formula; system; theory; remark; result
reaction Ti(N(CH3)2)2Cl2* + SiH3* → Ti(N(CH3)2)2Cl* + SiH3Cl* on Si-terminated C54-TiSi2(111); -; harmonic transition-state theory on optB88-vdW//rev-vdW-DF2; "the same calculation in rev-vdW-DF2 missed its lab check on barriers; a pose with a barely broken bond is lower"; common logarithm of the rate constant of the back reaction in s⁻¹ per site, at 300 °C and unit coverages 6.9
decomposition of surface-bound Zn(C2H5)2F to surface-bound Zn(C2H5)2 and fluorine adatom on Ir(111); -; harmonic transition-state theory on RPBE//rev-vdW-DF2; "only an estimate, as no saddle converged; a reactant or product has no intact minimum"; common logarithm of the rate constant of the back reaction in s⁻¹ per site, at 300 °C and unit coverages 13.1
amidine formation on Rh(111) via Me-amd(ad) + H2O2(ad) → HMe-amd(ad) + OOH(ad); HMe-amd: N,N'-dimethylacetamidine, Me-amd: N,N'-dimethylacetamidinate; harmonic transition-state theory on r2SCAN+rVV10//rev-vdW-DF2; "the same calculation in rev-vdW-DF2 missed its lab check on barriers; a bond is so stretched that an adsorbate may be little more than its pieces; the slab's lower magnetic state isn't used; further bonds break past the saddle"; common logarithm of the rate constant of the back reaction in s⁻¹ per site, at 300 °C and unit coverages 12.1
CNH* → NH* + C* on the Mo/N-terminated β-Mo2N(001) surface; -; harmonic transition-state theory on rev-vdW-DF2; "this method missed its lab check on barriers; the saddle has no imaginary mode on a rigid slab"; common logarithm of the rate constant of the back reaction in s⁻¹ per site, at 300 °C and unit coverages -9.7
surface reaction SiF3I* → SiF2I* + F* on the Ni-terminated δ-Ni2Si(100) surface (axes b < a < c); -; harmonic transition-state theory on rev-vdW-DF2; "this method missed its lab check on barriers; a bond is so stretched that an adsorbate may be little more than its pieces; DFT didn't follow the whole path"; common logarithm of the rate constant of the back reaction in s⁻¹ per site, at 300 °C and unit coverages -1.6
the reaction CuI* + H* → Cu* + HI* on Al-terminated θ-CuAl2(001); -; harmonic transition-state theory on optB88-vdW//rev-vdW-DF2; "the same calculation in rev-vdW-DF2 missed its lab check on barriers; the surface itself rearranges; a lower path, on which other bonds change too, may exist; only an estimate, as no saddle converged"; common logarithm of the rate constant of the back reaction in s⁻¹ per site, at 300 °C and unit coverages 11.6
*SiI3N(C(CH3)(NCH3))(CH3) dissociation to *SiI2N(C(CH3)(NCH3))(CH3) + *I on the Si termination of RhSi(011) (MnP-type cell with b < a < c); -; harmonic transition-state theory on rev-vdW-DF2; this method missed its lab check on barriers; "common logarithm of the rate constant of the back reaction in s⁻¹ per site, at 300 °C and unit coverages -5.8; base-10 logarithm of the reactive sticking coefficient at 300 °C 0.0"
chlorine transfer from cyclo[CH(SiCl3)CHCHCHCH]* to the Sc/Si-terminated ScSi(010) surface (forming cyclo[CH(SiCl2)CHCHCHCH]* + Cl*, axes c < a < b); -; harmonic transition-state theory on RPBE//rev-vdW-DF2; the program warned about an electronic state; common logarithm of the rate constant of the back reaction in s⁻¹ per site, at 300 °C and unit coverages -12.0
reaction Ti(N(CH3)2)3(Cp)* → Ti(N(CH3)2)3* + (Cp)* on Al-terminated Al3Ti(110); -; harmonic transition-state theory on RPBE//rev-vdW-DF2; "the barrier may be too low, as DFT didn't follow the whole path; DFT didn't follow the whole path"; "common logarithm of the rate constant of the back reaction in s⁻¹ per site, at 300 °C and unit coverages -3.8; base-10 logarithm of the reactive sticking coefficient at 300 °C -22.9"
the reaction SiH3I* → SiH3* + I* on Si/Ti-terminated Ti5Si3(0001); -; harmonic transition-state theory on r2SCAN+rVV10//rev-vdW-DF2; "the same calculation in rev-vdW-DF2 missed its lab check on barriers; run without spin, with rev-vdW-DF2's change with spin added; the program warned about an electronic state; it probably has a faster way to split"; "common logarithm of the rate constant of the back reaction in s⁻¹ per site, at 300 °C and unit coverages -6.1; base-10 logarithm of the reactive sticking coefficient at 300 °C 0.0"
elementary step *SiI3N(C(CH3)(NCH(CH3)2))(CH(CH3)2) → *iPr-amd + *SiI3 on CoSi(100) (Co/Si-terminated); iPr-amd: N,N'-diisopropylacetamidinate; harmonic transition-state theory on optB88-vdW//rev-vdW-DF2; "the same calculation in rev-vdW-DF2 missed its lab check on barriers; only an estimate, as no saddle converged"; "common logarithm of the rate constant of the back reaction in s⁻¹ per site, at 300 °C and unit coverages -15.6; base-10 logarithm of the reactive sticking coefficient at 300 °C 0.0"
Langmuir–Hinshelwood step Al(CH3)3* + MoOCl3* → Al(CH3)3Cl* + MoOCl2* on Mo(110); -; harmonic transition-state theory on optB88-vdW//rev-vdW-DF2; "the same calculation in rev-vdW-DF2 missed its lab check on barriers; a pose with a barely broken bond is lower; only an estimate, as no saddle converged"; common logarithm of the rate constant of the back reaction in s⁻¹ per site, at 300 °C and unit coverages 8.1